HSE06 predicts that the F-La pair (F_{i}–La_{Hf}) in m-HfO2 (remark: F_i can rearrange into a lower defect) has a pairing energy (isolated defects minus complex) for E_F at midgap of 0.54 eV and a pairing energy (isolated defects minus complex) for E_F at the CBM of 0.54 eV.

PBE0 predicts that the vacancy-Al pair (VGa–AlGa) in Ga1 In1 O4 Zn1 (#10) (ordered alloy structure) (remark: Al_Ga–v_Ga can rearrange into a lower defect; v_Ga can rearrange into a lower defect) has a pairing energy (isolated defects minus complex) for (Al_{Ga}-Vac_{Ga})³⁻ from Al_{Ga}⁰ + Vac_{Ga}³⁻ of 0.05 eV.

r²SCAN gives the H-H pair (H_{i}–H_{i}) in cubic Y2O3 (#206) a pairing energy (isolated defects minus complex) for (H_{i}-H_{i})²⁺ from H_{i}⁺ + H_{i}⁺ of -0.24 eV, a pairing energy (isolated defects minus complex) for (H_{i}-H_{i})⁰ from H_{i}⁻ + H_{i}⁺ of 0.48 eV and a pairing energy (isolated defects minus complex) for (H_{i}-H_{i})²⁻ from H_{i}⁻ + H_{i}⁻ of -0.32 eV.

PBE0 predicts that the vacancy-Ga pair (VN–GaAl) in wurtzite AlN has a pairing energy (isolated defects minus complex) for (Ga_{Al}-Vac_{N})³⁺ from Ga_{Al}⁰ + Vac_{N}³⁺ of 0.40 eV, a pairing energy (isolated defects minus complex) for (Ga_{Al}-Vac_{N})²⁺ from Ga_{Al}⁰ + Vac_{N}²⁺ of 0.39 eV, a pairing energy (isolated defects minus complex) for (Ga_{Al}-Vac_{N})⁺ from Ga_{Al}⁰ + Vac_{N}⁺ of 0.48 eV, a pairing energy (isolated defects minus complex) for (Ga_{Al}-Vac_{N})⁰ from Ga_{Al}⁰ + Vac_{N}⁰ of 0.65 eV, a pairing energy (isolated defects minus complex) for (Ga_{Al}-Vac_{N})⁻ from Ga_{Al}⁰ + Vac_{N}⁻ of 0.94 eV and a pairing energy (isolated defects minus complex) for (Ga_{Al}-Vac_{N})²⁻ from Ga_{Al}⁰ + Vac_{N}²⁻ of 1.11 eV.

HSE06 gives Al on Ge's site next to Hf on Ge's site in alpha-quartz GeO2 (P3121) (remark: the host may rearrange around Al_Ge–Hf_Ge(+1)) a pairing energy (isolated defects minus complex) for Fermi level at the host's own trapped hole's level of -0.09 eV.

r²SCAN gives the vacancy-Sr pair (VLa–SrLa) in hexagonal La2O3 a pairing energy (isolated defects minus complex) for (Sr_{La}-Vac_{La})⁴⁻ from Sr_{La}⁻ + Vac_{La}³⁻ of -0.28 eV.

PBE0 predicts that the vacancy-Ga pair (VO–GaZr) in monoclinic ZrO2 has a pairing energy (isolated defects minus complex) for (Ga_{Zr}-Vac_{O})²⁺ from Ga_{Zr}⁰ + Vac_{O}²⁺ of 0.89 eV, a pairing energy (isolated defects minus complex) for (Ga_{Zr}-Vac_{O})⁺ from Ga_{Zr}⁻ + Vac_{O}²⁺ of 1.21 eV, a pairing energy (isolated defects minus complex) for (Ga_{Zr}-Vac_{O})⁻ from Ga_{Zr}⁻ + Vac_{O}⁰ of 1.42 eV and a pairing energy (isolated defects minus complex) for (Ga_{Zr}-Vac_{O})²⁻ from Ga_{Zr}⁻ + Vac_{O}⁻ of 1.34 eV.

HSE06 gives the La-La pair (LaCa–LaCa) in α-CaF2 (remark: the host may rearrange around La_Ca–La_Ca(-2); the host may rearrange around La_Ca(-1)) a pairing energy (isolated defects minus complex) for (La_{Ca}-La_{Ca})²⁻ from La_{Ca}⁻ + La_{Ca}⁻ of 0.63 eV.